Simulation summary

We ran DFT-HSE06 on YSiAs2F13 (space group P1, No. 1) and found that its theoretical band gap E_g is 6.98 eV. We ran DFT-HSE06 on MgAs4 (space group P4_12_12, No. 92) and found that its theoretical band gap E_g is 1.47 eV. We ran GW (G0W0 from r2SCAN) on Li3TaTe4 (space group P-43m, No. 215) (start: r²SCAN) and found that its theoretical band gap E_g is 3.23 eV. When Mn2Cu3Si (space group P6_3/mmc, No. 194) is calculated with DFT-r2SCAN, the theoretical band gap E_g is 0.00 eV. We ran DFT-PBE on hcp Pb (space group P63/mmc) and found that its theoretical band gap E_g is 0.00 eV. In the lab, Pb (Fm-3m) shows a band gap of 0 eV (a metal, no gap). When Pb2BrF3 (space group P-3m1) is calculated with DFT-HSE06, the theoretical band gap E_g is 5.03 eV. When AlHF2 (space group C2/c) is calculated with DFT-HSE06, the theoretical band gap E_g is 7.56 eV. When Pb2Bi2Te5 (space group P-3m1, No. 164) is calculated with DFT-r2SCAN, the theoretical band gap E_g is 0.00 eV. When LiMgCl3 (space group P-31m, No. 162) is calculated with DFT-HSE06, the theoretical band gap E_g is 6.74 eV. When CaMg2PdSi (space group I4/mmm, No. 139) is calculated with DFT-r2SCAN, the theoretical band gap E_g is 0.00 eV. When Ba2AuO2Br (space group Immm, No. 71) is calculated with r2SCAN+rVV10, the theoretical band gap E_g is 2.92 eV. We ran DFT-HSE06 on potassium pentafluoroantimonate(III) (K2SbF5) (space group Cmcm, No. 63) and found that its theoretical band gap E_g is 6.08 eV. When SrAcI5 (space group P2/m, No. 10) is calculated with DFT-HSE06, the theoretical band gap E_g is 3.20 eV. When orthorhombic strontium stannate (space group Pnma, No. 62) is calculated with an optimally tuned hybrid with spin-orbit coupling, the theoretical band gap E_g is 4.28 eV. When SrSnO3 (Pnma) is measured, the band gap is 3.93 eV. We ran DFT-HSE06 on TlBiCl6 (space group P312, No. 149) and found that its theoretical band gap E_g is 2.61 eV. We ran DFT-HSE06 on lutetium(III) telluride (Lu2Te3) (space group Cmc2_1, No. 36) and found that its theoretical band gap E_g is 1.25 eV. When Cs2Cu5Au13 (space group C2/m, No. 12) is calculated with DFT-PBE, the theoretical band gap E_g is 0.00 eV. We ran DFT-HSE06 on H2O (space group Pn-3m) and found that its theoretical band gap E_g is 8.10 eV. Experiment gives H2O (ice, P63/mmc) an optical gap of 7.4 eV (ultraviolet absorption edge). We ran DFT-r2SCAN on TiAlB4 (space group P6/mmm) and found that its theoretical band gap E_g is 0.00 eV. When titanium diantimonide (TiSb2) (space group I4/mcm, No. 140) is calculated with DFT-PBE, the theoretical band gap E_g is 0.00 eV. When Ba3PbNd8Pd4O20 (space group Pnc2) is calculated with DFT-r2SCAN (remark: 4f levels left out), the theoretical band gap E_g is 2.67 eV. When Ba2Pt2BBr2 (space group I4/mmm, No. 139) is calculated with DFT-r2SCAN, the theoretical band gap E_g is 0.00 eV. We ran DFT-HSE06 on lithium hafnate (Li2HfO3) (space group C2/c, No. 15) and found that its theoretical band gap E_g is 6.06 eV. We ran DFT-HSE06 on BeNiF6 (space group P-1, No. 2) and found that its theoretical band gap E_g is 3.32 eV.